DFT results

r2SCAN+rVV10 predicts that C₂₀H₁₆Cl₂N₂O₄Zn₂ in P1̄ has a formation energy of -0.33 eV per atom. r2SCAN gives Tl₃YAs₂O₆ in P3̄m1 a formation energy of -1.70 eV per atom. r2SCAN predicts that Ca₂PdSn in Amm2 has a formation energy of -0.67 eV per atom. r2SCAN predicts that Ag3NpSe4 in C2/m has a formation energy of -0.67 eV per atom. r2SCAN+U+rVV10 predicts that Tl₂VI₂Br₄ in Immm has a formation energy of -0.77 eV per atom. r2SCAN predicts that Ta₂NbB₄ in Immm has a formation energy of -0.84 eV per atom. r2SCAN gives SrNiCuIn in R3m a formation energy of -0.21 eV per atom. r2SCAN gives Mg₂Rh₅P₃ in Cmc2₁ a formation energy of -0.75 eV per atom. r2SCAN gives Au₃Ge₂ in Cmcm a formation energy of 0.13 eV per atom. r2SCAN+U predicts that Ni₂O(PO₄) in Pnma has a formation energy of -1.73 eV per atom. r2SCAN predicts that W₂Mo₉ in C2/m has a formation energy of 0.00 eV per atom. When B2O3 (phase not stated) is measured, the formation enthalpy is -1264 kJ/mol (298 K). r2SCAN+rVV10 gives boron oxide in R3̄c a formation energy of -2.53 eV per atom. r2SCAN gives ScNb₂B₄ in Immm a formation energy of -0.87 eV per atom. r2SCAN predicts that KV₅Se₈ in Cm has a formation energy of -1.07 eV per atom. r2SCAN+rVV10 gives C2H3N3O4SZn in P-1 a formation energy of -0.73 eV per atom. r2SCAN gives La₃Ag₄Ga₂ in C2/m a formation energy of -0.43 eV per atom.